DFT results

HfZrO4 (space group Pc), Al on Zr's site next to interstitial H, polar orthorhombic phase, Hf and Zr in alternate (001) planes, charge +1, spin 1/2, about C1 symmetry, nucleus: Hf with 7 O at 2.05 to 2.27 Å, 2.11 Å from the atom with the most spin; HSE06 (remark: a lower, rearranged state exists; the isotropic part lacks core polarization); isotropic ¹⁷⁷Hf hyperfine coupling a -13.8 MHz; axial ¹⁷⁷Hf hyperfine coupling b (A∥ = a + 2b) -0.39 MHz
zircon-type hafnium silicate, (Si_Hf–Al_Si) defect complex, charge 0, spin 1/2, about C1 symmetry, nucleus: Hf with 8 O at 2.10 to 2.43 Å, 3.54 Å from the atom with the most spin; r²SCAN on HSE06 geometries (remark: a lower, rearranged state exists; the isotropic part lacks core polarization); isotropic ¹⁷⁷Hf hyperfine coupling a -9.81 MHz; axial ¹⁷⁷Hf hyperfine coupling b (A∥ = a + 2b) 0.42 MHz
monoclinic hafnium oxide, point defect Ir_Hf, charge -2, spin 1/2, about C1 symmetry, nucleus: Hf with 7 O at 2.04 to 2.21 Å, 3.56 Å from the atom with the most spin; PBEsol on HSE06 geometries (remark: hardly checked against measurements for such a metal; this charge is never the stable one; the isotropic part lacks core polarization); isotropic ¹⁷⁷Hf hyperfine coupling a 7.42 MHz; axial ¹⁷⁷Hf hyperfine coupling b (A∥ = a + 2b) 0.69 MHz